First-principles data

According to optB88-vdW, CdHg4Se2STe2 [No. 8] (remark: doubtful: it includes the strain energy of another functional's geometry) has an enthalpy of mixing ΔH_mix from the Cm end members CdHg4Se3Te2 and CdHg4S3Te2 of 2.319 meV per atom.